First-principles data

[r2SCAN] O interstitial in a stack of monoclinic ZrO2(010) between two TiN(001) electrodes, 4.1 Å inside the electrode from interface 1, 9.2×10¹³ per cm² (remark: one site in one model; the defect moves or rebonds away from this site; only metastable here): nearest-neighbour distance of the O atom (O–Ti) = 2.16 Å, atoms-in-molecules (AIM) net charge on the oxygen atom = -1.44 e
[r2SCAN] interstitial O in a stack of amorphous HfO2 and amorphous SiO2 between TiN(001) electrodes with 1.7 more O per nm², 3.2 Å inside the electrode from interface 1 (with the amorphous HfO2), 8.6×10¹³ per cm² (remark: one site in one model): nearest-neighbour distance of the O atom (O–Ti) = 1.89 Å, atoms-in-molecules (AIM) net charge on the oxygen atom = -1.15 e
[r2SCAN] O-for-N substitution in the TiN(001)/a-SiO2/TiN(001) stack (excess O: 1.7 nm⁻²), 4.2 Å inside the electrode from interface 2, at a site bonded to 6 Ti, 8.6×10¹³ per cm² (remark: one site in one model): nearest-neighbour distance of the O atom (O–Ti) = 2.16 Å, atoms-in-molecules (AIM) net charge on the oxygen atom = -1.46 e
[r2SCAN] O-for-N substitution in the TiN(001)/a-HfO2/TiN(001) stack (excess O: 5.2 nm⁻²), 4.3 Å inside the electrode from interface 1, at a site bonded to 6 Ti, 8.6×10¹³ per cm² (remark: one site in one model): nearest-neighbour distance of the O atom (O–Ti) = 2.19 Å, atoms-in-molecules (AIM) net charge on the oxygen atom = -1.47 e
[r2SCAN] O-for-N substitution in the TiN(001)/a-Ta2O5/TiN(001) stack (excess O: 5.2 nm⁻²), 4.3 Å inside the electrode from interface 1, at a site bonded to 6 Ti, 8.6×10¹³ per cm² (remark: one site in one model): nearest-neighbour distance of the O atom (O–Ti) = 2.16 Å, atoms-in-molecules (AIM) net charge on the oxygen atom = -1.47 e
[r2SCAN] O on N's site in a stack of orthorhombic Hf0.5Zr0.5O2 between TiN(111) electrodes, 3.5 Å inside the electrode from interface 1, at a site bonded to 6 Ti, 6.3×10¹³ per cm² (remark: one site in one model): nearest-neighbour distance of the O atom (O–Ti) = 2.21 Å, atoms-in-molecules (AIM) net charge on the oxygen atom = -1.45 e